Simulation summary

## pristine (100) surface of TiN, reaction [C2H3O2]* + Mo(MeCp)(CO)2(NO) → [C2H3O2]Mo(MeCp)(CO)(NO)* + CO (Mo(MeCp)(CO)2(NO) = dicarbonyl(methylcyclopentadienyl)(nitrosyl)molybdenum) at a full inhibitor layer of acetic acid (bound by AcOH → C2H3O2* + ½ H2; 5.6 per nm²), lateral cell area: 1.78 nm²
r2SCAN+rVV10 results
remark: an unconfirmed saddle; other bonds change too
reacting Mo-O distance at the transition state: 2.17 Å
reacting Mo-C distance at the transition state: 2.58 Å

## a-HfO2 with a surface OH coverage of 6.7 per nm², reaction [C5H7O2]* + MoCl5 → Cl* + [C5H7O2]MoCl4* at a full inhibitor layer of acetylacetone (enol) (bound by Hacac + OH* → C5H7O2* + H2O; 3.3 per nm²), less one molecule per cell,, lateral cell area: 1.19 nm²
r2SCAN+rVV10 results
remark: its electronic state is in doubt; one patch of a glass that a learned potential made
reacting Mo-O distance at the transition state: 2.00 Å
reacting Cl-Hf distance at the transition state: 2.85 Å
reacting Mo-Cl distance at the transition state: 3.76 Å

## pristine amorphous Al2O3, reaction MoO2Cl2 → MoO2Cl* + Cl* at a full inhibitor layer of (dimethylamino)trimethylsilane (bound by SiMe3(NMe2) → SiC4H12N* + CH3*; 0.9 per nm²), lateral cell area: 1.11 nm²
r2SCAN+rVV10 results
remark: one patch of a glass that a learned potential made
reacting Mo-O distance at the transition state: 1.98 Å
reacting Cl-Al distance at the transition state: 2.45 Å
reacting Mo-Cl distance at the transition state: 3.11 Å

## a-SiO2 with a surface OH coverage of 4.1 per nm², reaction [C5H7O2]* + MoF6 → F* + [C5H7O2]MoF5* at a full inhibitor layer of acetylacetone (enol) (bound by Hacac → C5H7O2* + H*; 0.7 per nm²), lateral cell area: 1.45 nm²
r2SCAN+rVV10 results
remark: an unconfirmed saddle; one patch of a glass that a learned potential made; the slab has a lower form
reacting Mo-O distance at the transition state: 2.02 Å
reacting F-Si distance at the transition state: 1.76 Å
reacting Mo-F distance at the transition state: 2.30 Å
reacting O-Si distance at the transition state: 2.36 Å

## a-Si3N4 slab terminated by NH2 (4.3 nm⁻²) and NH (4.3 nm⁻²), reaction [C2H3O2]* + MoOF4 → F* + [C2H3O2]MoOF3 at a full inhibitor layer of acetic acid (bound by AcOH + NH2* → C2H3O2* + NH3; 4.3 per nm²), lateral cell area: 1.16 nm²
r2SCAN+rVV10 results
remark: an unconfirmed saddle; one patch of a glass that a learned potential made; the slab has a lower form
reacting Mo-O distance at the transition state: 2.04 Å
reacting F-Si distance at the transition state: 1.74 Å
reacting Mo-F distance at the transition state: 2.89 Å
reacting O-Si distance at the transition state: 3.10 Å

## bare molybdenum(110), reaction [O]* + MoCl5 → Cl* + [O]MoCl4 at a full inhibitor layer of butanoic acid (bound by nPrCOOH → C4H7O* + O* + ½ H2; 3.9 per nm²), lateral cell area: 1.54 nm²
r2SCAN+rVV10 results
reacting Mo-O distance at the transition state (shorter of two): 2.16 Å
reacting Mo-O distance at the transition state (longer of two): 2.39 Å
reacting Mo-Cl distance at the transition state (shorter of two): 2.53 Å
reacting Mo-Cl distance at the transition state (longer of two): 2.86 Å

## bare tungsten(110), reaction MoOF4 → MoF4* + O* at a full inhibitor layer of acetic acid (bound by AcOH → C2H3O2* + ½ H2; 7.4 per nm²), less one molecule per cell,, lateral cell area: 1.48 nm²
r2SCAN+rVV10 results
remark: the inhibitors move aside, over an unknown barrier
reacting Mo-O distance at the transition state: 2.51 Å
reacting Mo-W distance at the transition state: 3.66 Å
reacting O-W distance at the transition state: 2.00 Å

## a-Ta2O5 with a surface OH coverage of 4.7 per nm², reaction [C2H3O2]* + MoCl5 → Cl* + [C2H3O2]MoCl4* at a full inhibitor layer of acetic acid (bound by AcOH + OH* → C2H3O2* + H2O; 3.9 per nm²), less one molecule per cell,, lateral cell area: 1.27 nm²
r2SCAN+rVV10 results
remark: an unconfirmed saddle; one patch of a glass that a learned potential made; other bonds change too; the slab has a lower form
reacting Mo-O distance at the transition state: 2.67 Å
reacting Cl-Ta distance at the transition state: 3.98 Å
reacting Mo-Cl distance at the transition state: 2.22 Å
reacting O-Ta distance at the transition state: 2.19 Å